Calculations on the reaction CH3(g) + H* → CH4(g) (abstraction by a radical) at a surface Si atom on hydrogen-covered Si(001) with a (2×1) reconstruction (2.36 nm² supercell) with r2SCAN+rVV10 yield a zero-point correction to the activation barrier (from the adsorbed state) of -0.01 eV, a zero-point correction to the transition-state energy (relative to the separated reactants) of 0.02 eV, a zero-point correction to the adsorption energy before reaction of 0.03 eV and a zero-point correction to the reaction energy (from the separated reactants to the separated products) of 0.19 eV.
With r2SCAN+rVV10, we obtain for the reaction N-WCl4* + NH3 + NH3 → N-WCl3(NH2)* + NH3·HCl (co-reactant's ligand exchange; following N-H* + WCl5 → N-WCl4* + HCl; the grafted W is bonded to one N of the surface; one surface proton has also moved) on β-Si$_3$N$_4$ (0001) surface with NH$_2$ and NH densities of 6.0 and 6.0 nm⁻², respectively (1.50 nm² surface cell) a zero-point correction to the activation barrier (from the adsorbed state) of -0.01 eV, a zero-point correction to the transition-state energy (relative to the separated reactants) of 0.19 eV and a zero-point correction to the co-adsorption energy of both molecules before reaction of 0.20 eV.
With r2SCAN+rVV10, we obtain for the reaction O-SiH2(SiH3)* + NH3 → O-SiH2(NH2)* + SiH4 (co-reactant's ligand exchange; following O-H* + Si3H8 → O-SiH2(SiH3)* + SiH4; the grafted Si is bonded to one O of the surface) on low-cristobalite SiO$_2$(101) carrying 4.9 single (Q³) SiOH groups per 100 Å² (1.63 nm² supercell) a zero-point correction to the activation barrier (from the adsorbed state) of -0.03 eV, a zero-point correction to the transition-state energy (relative to the separated reactants) of 0.07 eV, a zero-point correction to the adsorption energy before reaction of 0.09 eV and a zero-point correction to the reaction energy (from the separated reactants to the separated products) of -0.04 eV.
Calculations on the reaction F* + H* → HF(g) (recombinative desorption) at an adatom and the nearest rest atom (Ge-F and Ge-H) on otherwise adsorbate-free Ge(111)-2×2 with adatoms (1.66 nm² surface cell) with r2SCAN+rVV10 yield a zero-point correction to the activation barrier of -0.09 eV and a zero-point correction to the reaction energy (to the separated products) of -0.01 eV.
With r2SCAN+rVV10, we obtain for the reaction O-H* + SiH3Cl → O-SiH3* + HCl (first ligand exchange) on hydroxylated α-Al2O3(0001), with 15.3 bridging OH per nm² (1.37 nm² cell) a zero-point correction to the activation barrier (from the adsorbed state) of -0.01 eV, a zero-point correction to the transition-state energy (relative to the separated reactants) of 0.03 eV, a zero-point correction to the adsorption energy before reaction of 0.05 eV and a zero-point correction to the reaction energy (from the separated reactants to the separated products) of -0.09 eV.
Calculations on the reaction Sb(CH3)3(g) → Sb(CH3)2* + CH3* (dissociative adsorption; Sb(CH3)2 goes to the P atom and CH3 to the In atom) at two bonded surface atoms (bare In and bare P) on clean InP(110) slab (1.47 nm² supercell) with r2SCAN+rVV10 yield a zero-point correction to the activation barrier (from the adsorbed state) of -0.05 eV, a zero-point correction to the transition-state energy (relative to the separated reactants) of -0.02 eV, a zero-point correction to the adsorption energy before reaction of 0.04 eV and a zero-point correction to the reaction energy (from the separated reactants to the product) of 0.00 eV.